Computed values

Formula & Case & Functional & Remark & Result \\
\hline
amorphous InGaZnO$_4$ generated with a cooling rate of 3 K/ps & Ga atom (bonded to 4 O; to 5 O without the defect; 2.70 Å from the defect) at an O vacancy (charge +2; the missing O was bonded to 1 In, 1 Ga and 2 Zn; nearest metals Zn at 1.8 Å, Zn at 1.8 Å, Ga at 2.7 Å, In at 3.0 Å and Zn at 3.0 Å) & HSE06 on r²SCAN geometries & such values missed their lab check; a learned potential made the glass; includes a lasting rearrangement of the glass & quadrupole coupling C_Q of ⁷¹Ga 16.8 MHz \\
amorphous multicomponent oxide with In, Ga and Zn cations in a mole ratio of 2:1:1 & Ga atom (bonded to 5 O; 3.94 Å from the defect) at an O vacancy (charge 0; the missing O was bonded to 3 In and 1 Zn; nearest metals Zn at 1.8 Å, In at 1.9 Å, In at 2.1 Å, In at 2.2 Å and In at 3.6 Å) & LAK on r²SCAN geometries & such values missed their lab check; a learned potential made the glass; includes a lasting rearrangement of the glass & quadrupole coupling C_Q of ⁷¹Ga 12.3 MHz \\
amorphous multicomponent oxide with In, Ga and Zn cations in a mole ratio of 2:2:1 & Ga atom (bonded to 4 O at 1.82 to 1.89 Å), pristine, quenched model 3 & DFT (r2SCAN) & such values missed their lab check; a learned potential made the glass & quadrupole coupling C_Q of ⁷¹Ga 12.0 MHz; field-gradient asymmetry η 0.22 \\
amorphous multicomponent oxide with In, Ga and Zn cations in a mole ratio of 1:1:2 & Ga atom (bonded to 4 O; 3.74 Å from the defect) (the higher in coupling of 2 such) at an O vacancy holding one H (charge +1; as H on metal; the missing O was bonded to 1 In and 2 Zn; nearest metals Zn at 1.8 Å, Zn at 1.9 Å, In at 2.8 Å, Zn at 2.8 Å and Zn at 3.3 Å) & DFT (r2SCAN) & such values missed their lab check; a learned potential made the glass & quadrupole coupling C_Q of ⁷¹Ga 14.3 MHz; field-gradient asymmetry η 0.64 \\
amorphous In-Ga-O with In:Ga = 1:2 & Ga atom (bonded to 4 O; 2.44 Å from the defect) at interstitial H (charge +1; as a hydroxyl; nearest metals Ga at 2.4 Å, In at 2.5 Å, Ga at 2.6 Å, In at 2.7 Å and Ga at 2.8 Å) & DFT (r2SCAN) & such values missed their lab check; a learned potential made the glass & quadrupole coupling C_Q of ⁷¹Ga -7.8 MHz; field-gradient asymmetry η 0.37 \\
amorphous form of Ga$_2$O$_3$ & Ga atom (bonded to 4 O at 1.83 to 1.87 Å) (the 3rd highest in coupling of 3 such), pristine, quenched model 1 & r²SCAN with semicore states & such values missed their lab check; a learned potential made the glass & quadrupole coupling C_Q of ⁷¹Ga -15.7 MHz \\
amorphous multicomponent oxide with In, Ga and Zn cations in a mole ratio of 1:3:2 & Ga atom (bonded to 4 O; 3.13 Å from the defect) at interstitial H (charge -1; as a hydroxyl; nearest metals Zn at 2.4 Å, Zn at 2.5 Å, Zn at 2.8 Å, In at 2.9 Å and Ga at 2.9 Å) & HSE06 on r²SCAN geometries & such values missed their lab check; a learned potential made the glass; metals trap two of the electrons, and in HSE06 such forms are almost never as stable as charge +1 & quadrupole coupling C_Q of ⁷¹Ga -13.0 MHz \\
amorphous Ga-Zn-O with Ga:Zn = 2:1 & Ga atom (with a share of the trapped electrons; neighbours O at 1.86, 1.91, 2.05 and 2.08 Å; nearest metal Zn at 2.35 Å; 1.82 Å from the defect) at an O vacancy (charge 0; the missing O was bonded to 1 Ga and 2 Zn; nearest metals Zn at 1.3 Å, Ga at 1.8 Å, Zn at 2.8 Å, Ga at 3.0 Å and Zn at 3.1 Å) & DFT (r2SCAN) & such values missed their lab check; a learned potential made the glass; includes a lasting rearrangement of the glass; the sign means little, as η is near 1 & quadrupole coupling C_Q of ⁷¹Ga -15.7 MHz; field-gradient asymmetry η 0.88 \\
amorphous multicomponent oxide with In, Ga and Zn cations in a mole ratio of 1:4:1 & Ga atom (bonded to 4 O at 1.82 to 1.88 Å), pristine, quenched model 2 & HSE06 on r²SCAN geometries & such values missed their lab check; a learned potential made the glass & quadrupole coupling C_Q of ⁷¹Ga 15.1 MHz \\
amorphous In-Ga oxide (In:Ga = 1:5) & Ga atom (bonded to 4 O; 3.02 Å from the defect) at interstitial H (charge -1; as a hydroxyl; nearest metals Ga at 2.4 Å, Ga at 2.4 Å, In at 2.5 Å, In at 2.6 Å and Ga at 3.0 Å) & DFT (r2SCAN) & such values missed their lab check; a learned potential made the glass; metals trap two of the electrons, and in HSE06 such forms are almost never as stable as charge +1 & quadrupole coupling C_Q of ⁷¹Ga 34.5 MHz; field-gradient asymmetry η 0.42 \\
amorphous multicomponent oxide with In, Ga and Zn cations in a mole ratio of 4:2:3 & Ga atom (bonded to 4 O; 2.98 Å from the defect) at interstitial H (charge -1; as a hydroxyl; nearest metals Ga at 2.4 Å, Zn at 2.6 Å, Zn at 2.8 Å, In at 2.9 Å and Ga at 3.0 Å) & HSE06 on r²SCAN geometries & such values missed their lab check; a learned potential made the glass; metals trap two of the electrons, and in HSE06 such forms are almost never as stable as charge +1 & quadrupole coupling C_Q of ⁷¹Ga -9.4 MHz \\
amorphous multicomponent oxide with In, Ga and Zn cations in a mole ratio of 1:2:1 & Ga atom (bonded to 4 O at 1.82 to 1.87 Å) (the lower in coupling of 2 such), pristine, quenched model 3 & DFT (r2SCAN) & such values missed their lab check; a learned potential made the glass & quadrupole coupling C_Q of ⁷¹Ga -10.2 MHz; field-gradient asymmetry η 0.48 \\